Compound  Symmetry  Functional  Result
KGaSe₂  C2/c, No. 15  r2SCAN+rVV10  wavenumber of the lowest optical phonon at the Γ point 16 cm⁻¹; highest phonon frequency at Γ with the non-analytical term correction 287 cm⁻¹
GaS  C2/m  r2SCAN+rVV10  wavenumber of the lowest optical phonon at the Γ point 89 cm⁻¹; highest phonon frequency at Γ with the non-analytical term correction 370 cm⁻¹
AgCuThTe₃  Cmcm, No. 63  r2SCAN+rVV10  wavenumber of the lowest optical phonon at the Γ point -45 cm⁻¹; highest vibrational frequency 166 cm⁻¹
DyOBr  P4/nmm  r2SCAN+D4  wavenumber of the lowest optical phonon at the Γ point 73 cm⁻¹; highest phonon frequency at Γ with the non-analytical term correction 594 cm⁻¹; lowest principal static relative permittivity 5.65
Li₇Ba₃Au₂  P3̄m1, No. 164  r²SCAN  wavenumber of the lowest optical phonon at the Γ point 14 cm⁻¹; highest Γ-point phonon frequency without LO–TO splitting 366 cm⁻¹; Ba vibrational wavenumber (in phase with its own images) 47 cm⁻¹
Ba₂Mg₂SeS₃  Cm, No. 8  r2SCAN+rVV10  wavenumber of the lowest optical phonon at the Γ point 39 cm⁻¹; highest phonon frequency at Γ with the non-analytical term correction 438 cm⁻¹; average polar-mode frequency ⟨ω⟩ 54 cm⁻¹
Tl₂TeS₂  Cmc2₁, No. 36  r2SCAN+rVV10  wavenumber of the lowest optical phonon at the Γ point 17 cm⁻¹; highest phonon frequency at Γ with the non-analytical term correction 332 cm⁻¹
SnAs₂Se₄  R3̄m, No. 166  r2SCAN+rVV10  wavenumber of the lowest optical phonon at the Γ point -51 cm⁻¹; highest phonon frequency at Γ with the non-analytical term correction 229 cm⁻¹
hexagonal barium chloride  -  r2SCAN+rVV10  wavenumber of the lowest optical phonon at the Γ point 47 cm⁻¹; highest phonon frequency at Γ with the non-analytical term correction 231 cm⁻¹; average polar-mode frequency ⟨ω⟩ 88 cm⁻¹
pyrite-type CdSe₂  Pa3̄, No. 205  r2SCAN+rVV10  wavenumber of the lowest optical phonon at the Γ point 41 cm⁻¹; highest vibrational frequency 272 cm⁻¹
delafossite AgTaN₂  -  r2SCAN+rVV10  wavenumber of the lowest optical phonon at the Γ point 55 cm⁻¹; highest phonon frequency at Γ with the non-analytical term correction 756 cm⁻¹
Na₂BH₄  P2₁/m, No. 11  r²SCAN  wavenumber of the lowest optical phonon at the Γ point 65 cm⁻¹; highest Γ-point phonon frequency without LO–TO splitting 2451 cm⁻¹